DFT results

crystal	system	method	remark	classical capture barrier from the configuration-coordinate curves (electron capture at charge 0) [eV]	Marcus capture barrier (electron capture at charge 0) [eV]
silicon	Si-Au pair (Si_i–Au_Si), total spin moment of 1 μB in the 0 charge state and 0 μB in the -1 charge state, with a metastable structure in the -1 charge state	r2SCAN	it has rearranged away from the named sites; one charge is never the lowest (negative U); one charge would lose its carrier to a band; such barriers missed their lab check, and real ones can be far lower	0.01	0.01